compound, system, theory, remark, energy relative to the polar Pca21 phase [meV per formula unit]
"monoclinic P21/c ZrO₂ with Ce replacing 6.25% of the cations, the Ce filling neighbouring cation planes one after another, normal to the polar phase's c axis", unstrained Zr₃₀Ce₂O₆₄ supercell, HSE06 on r²SCAN+rVV10 geometries, not checked against measurements, -47.8
Sc-substituted m-phase ZrO₂ (P21/c) with a Sc cation fraction of 12.5% and a compensating O-vacancy fraction of 3.12%, "zero external stress, random alloy modelled by one Zr₂₈Sc₄O₆₂ SQS", r²SCAN+rVV10, not checked against measurements; the polar phase is strongly distorted, -28.2
"HfO₂ in the monoclinic P21/c structure, cation sublattice 6.25% occupied by Mo and 3.12% vacant to compensate the dopant charge", "zero external stress, random alloy modelled by one Hf₂₉Mo₂O₆₄ SQS", HSE06 on r²SCAN+rVV10 geometries, not checked against measurements, -71.1
antipolar Pbca Hf₀.₅Zr₀.₅O₂ co-doped with 6.25% Gd and 6.25% Sc on the cation sublattice and charge-compensated by 3.12% vacancies on the O sublattice, "zero external stress, random alloy modelled by one Hf₁₄Zr₁₄Gd₂Sc₂O₆₂ SQS", LDA, not checked against measurements; the polar phase is strongly distorted, 2.2